Formula  Case  Theory  Remark  Result
AlSb (F-43m) with Se on 1.56% of the Sb sites (2.7×10²⁰ cm⁻³)  periodic array of neutral dopants, at the undoped r2SCAN+rVV10 lattice, no spin-orbit coupling  TASK on r2SCAN geometries  not checked against measurements; its carriers are neither clearly free nor bound; the conduction band edge is ill-defined  ΔE_C on doping, lowest sublevel of the split edge -0.107 eV; spectral weight carried by the lowest level arising from the conduction-band-edge splitting 54 %; dopant-induced shift of the second-lowest CBM sublevel 0.071 eV; fraction of conduction-band-edge spectral weight in the second lowest of the split levels 44 %
cubic BN (F-43m) with C on 3.12% of the B sites (2.7×10²¹ cm⁻³)  periodic array of neutral dopants, at the undoped r2SCAN lattice, site symmetry 3m, no spin-orbit coupling  LAK on r2SCAN geometries  not checked against measurements; the conduction band edge is ill-defined  shift of the lowest majority-spin component of the split CBM relative to the undoped CBM -2.304 eV; spectral weight of the lowest-energy component of the split conduction band edge E_c for majority-spin electrons 8 %; doping-induced shift of the second-lowest majority-spin CBM sublevel 0.026 eV; spectral weight of the second-lowest level into which the conduction band edge splits, majority spin 66 %; majority-spin ΔE_CB of the third-lowest split conduction band edge level on doping 0.369 eV; majority-spin weight of the third-lowest level split from the CBM 24 %
Si-substituted AlSb (F-43m, Al-site dopant fraction 6.25%, dopant concentration 1.1×10²¹ cm⁻³)  periodic array of neutral dopants, at the undoped r2SCAN+rVV10 lattice, no spin-orbit coupling  HSE06 on r2SCAN geometries  not checked against measurements; its carriers are neither clearly free nor bound; the conduction band edge is ill-defined  doping-induced energy shift of the lowest sublevel of the split minority-spin conduction band minimum -0.208 eV; weight of the conduction band minimum (CBM) state in its lowest split level, minority spin 53 %; ΔE_CBM (doped − undoped, 2nd-lowest sublevel, minority spin) 0.073 eV; spectral weight of the second-lowest minority-spin level derived from the conduction-band edge 45 %
crystalline germanium (Fd-3m) doped to 1.4×10²¹ cm⁻³ with substitutional titanium (3.12 atomic percent)  periodic array of neutral dopants, at the undoped r2SCAN lattice, no spin-orbit coupling, conduction band edge taken at L  TASK on r2SCAN geometries  not checked against measurements  ΔE_C on doping, lowest sublevel of the split edge 0.045 eV; spectral weight carried by the lowest level arising from the conduction-band-edge splitting 65 %; dopant-induced shift of the second-lowest CBM sublevel 0.570 eV; fraction of conduction-band-edge spectral weight in the second lowest of the split levels 10 %
GaSb (F-43m) with Se on 6.25% of the Sb sites (1.1×10²¹ cm⁻³)  periodic array of neutral dopants, at the undoped r2SCAN+rVV10 lattice, no spin-orbit coupling  LAK on r2SCAN geometries  not checked against measurements  ΔE_C on doping, lowest sublevel of the split edge -0.392 eV; spectral weight carried by the lowest level arising from the conduction-band-edge splitting 83 %; dopant-induced shift of the second-lowest CBM sublevel 0.670 eV; fraction of conduction-band-edge spectral weight in the second lowest of the split levels 11 %
2H-WSe2 (P63/mmc) substitutionally doped with hafnium to 6.7×10²⁰ cm⁻³ (4.17% of the tungsten sites)  bulk layered crystal, periodic array of neutral dopants, at the undoped r2SCAN+rVV10 lattice, no spin-orbit coupling  TASK on r2SCAN+rVV10 geometries  not checked against measurements; its carriers are neither clearly free nor bound  ΔE_C on doping, lowest sublevel of the split edge -0.021 eV; spectral weight carried by the lowest level arising from the conduction-band-edge splitting 33 %; dopant-induced shift of the second-lowest CBM sublevel 0.076 eV; fraction of conduction-band-edge spectral weight in the second lowest of the split levels 61 %
diamond (Fd-3m structure) in which silicon substitutes for 1.56% of the carbon atoms (2.8×10²¹ impurities per cubic centimeter)  periodic array of neutral dopants, at the undoped r2SCAN lattice, no spin-orbit coupling  r²SCAN  not checked against measurements  ΔE_C on doping, lowest sublevel of the split edge -0.111 eV; spectral weight carried by the lowest level arising from the conduction-band-edge splitting 49 %; dopant-induced shift of the second-lowest CBM sublevel 0.026 eV; fraction of conduction-band-edge spectral weight in the second lowest of the split levels 48 %
chlorine-doped GaAs (F-43m) with a dopant concentration of 6.9×10²⁰ atoms/cm³ (3.12% of the arsenic replaced)  periodic array of neutral dopants, at the undoped r2SCAN lattice, site symmetry mm2, no spin-orbit coupling  r²SCAN  not checked against measurements  ΔE_C on doping, lowest sublevel of the split edge -1.566 eV; spectral weight carried by the lowest level arising from the conduction-band-edge splitting 7 %; dopant-induced shift of the second-lowest CBM sublevel 0.070 eV; fraction of conduction-band-edge spectral weight in the second lowest of the split levels 77 %
Se-doped SnO2 (P42/mnm, 4.17% of Sn sites substituted, 1.1×10²¹ cm⁻³)  periodic array of neutral dopants, at the undoped r2SCAN lattice, no spin-orbit coupling  HSE06 on r2SCAN geometries  not checked against measurements; the conduction band edge is ill-defined  ΔE_C on doping, lowest sublevel of the split edge -2.123 eV; spectral weight carried by the lowest level arising from the conduction-band-edge splitting 23 %; dopant-induced shift of the second-lowest CBM sublevel 0.461 eV; fraction of conduction-band-edge spectral weight in the second lowest of the split levels 75 %
sulfur-doped SiGe (F-43m) with a dopant concentration of 3.7×10²⁰ atoms/cm³ (1.56% of the germanium replaced)  ordered alloy, periodic array of neutral dopants, at the undoped r2SCAN lattice, site symmetry -43m, no spin-orbit coupling  HSE06 on r2SCAN geometries  not checked against measurements; another form is close in energy, and other methods may prefer it; its carriers are neither clearly free nor bound; the conduction band edge is ill-defined  ΔE_C on doping, lowest sublevel of the split edge -0.293 eV; spectral weight carried by the lowest level arising from the conduction-band-edge splitting 33 %; dopant-induced shift of the second-lowest CBM sublevel 0.035 eV; fraction of conduction-band-edge spectral weight in the second lowest of the split levels 37 %; shift of the third-lowest component of the split CBM relative to the undoped CBM 0.162 eV; SW of the third-lowest conduction-band-edge sublevel 29 %
diamond (Fd-3m structure) in which silicon substitutes for 0.781% of the carbon atoms (1.4×10²¹ impurities per cubic centimeter)  periodic array of neutral dopants, at the undoped r2SCAN lattice, no spin-orbit coupling  TASK on r2SCAN geometries  not checked against measurements  ΔE_C on doping, lowest sublevel of the split edge -0.038 eV; spectral weight carried by the lowest level arising from the conduction-band-edge splitting 61 %; dopant-induced shift of the second-lowest CBM sublevel 0.024 eV; fraction of conduction-band-edge spectral weight in the second lowest of the split levels 37 %